Simulation summary

PBE+D3(BJ) predicts that NbMo3S8 in P-6m2 has a lattice constant a of 3.186 Å and a lattice constant c of 23.98 Å.
LDA gives the (110) surface of Li3Cd in Fm-3m (9.3 Å film) a surface energy of 0.85 J/m2.
PBEsol predicts that Ti₂Pt₂GeSi in R3m, no. 160 has a lattice constant a of 4.153 Å and a lattice constant c of 20.37 Å.
PBE predicts that the (1 0 0) TaTe₄ surface in P4/mcc, no. 124 (19.9 Å thin film) has a work function of 4.70 eV.
SevenNet-0+D3(BJ) (machine-learned potential) predicts that Li₂Ge₂O₅ in Ccc2, no. 37 has a volume of 12.7 Å³/atom.
PBEsol gives the (010) surface of Ge2SiN4 in P21/m (7.6 Å film) a mean distance to the nearest neighbour of 1.742 Å, a distance between the film's outermost nuclei of 6.667 Å and a shortest distance between two atoms of 1.622 Å.
PBEsol predicts that a Si dopant on an As site (SiAs) (site 2 of 2) in Al₅InP₃As₃ in Cm, no. 8 (doped with 11.1% silicon) (remark: doubtful) has a net spin moment of the cell of 0.203 μB and a largest spin moment on one atom of 0.022 μB.
PBE predicts that the (1 1 0) TaW₂Mo₂ surface in I4/mmm, no. 139 (4.5 Å thin film) has a surface energy of 2.93 J/m2.
Experimentally, AlN (wurtzite, P63mc) has an electron affinity of 1.9 eV (298 K). rVV10 gives the (0 0 1) rock-salt AlN surface (6.1 Å thin film) an electron affinity of 2.17 eV.
PBE predicts that an ultrathin sheet of GeAsSe has an electron affinity of 3.72 eV.
PBE+D3(BJ) predicts that the (0 1 0) InAlB₂Sb₄ surface in Cm, no. 8 (8.1 Å thin film) has an electron affinity of 4.27 eV.
PET-MAD-S 1.6 (machine-learned potential) predicts that B₃PAsSb in P3m1, no. 156 has a volume of 14.4 Å³/atom.